compound & space group & method & remark & result \\
\hline
InTlRb$_{2}$Br$_{4}$ & No. 10 & GW (G0W0 from r2SCAN) & - & computed direct band gap 4.632 eV \\
GaInAs$_{2}$ & No. 26 & DFT (PBEsol) & without LO-TO splitting & highest-frequency Γ mode without LO–TO splitting 253 1/cm \\